davemaoite (calcium metasilicate) (Pm-3m); DFT (PBEsol); calculated energy gap: 3.9 eV
NaSrSb (F-43m); DFT (PBEsol); isotropic Poisson ratio (VRH): 0.276; polycrystalline longitudinal sound velocity: 3.548 km/s; speed of sound (shear waves, polycrystal): 1.974 km/s; θ_D^el: 198.2 K
TiPtIn (P63/mmc); DFT (LDA) (remark: doubtful: it includes the strain energy of another functional's geometry); ΔH_f: -0.6 eV per atom
Ti2Sb (P6_3/mmc); DFT (PBEsol); electronic density of states near the Fermi level (within about 0.4 eV): 1.110 states/eV per atom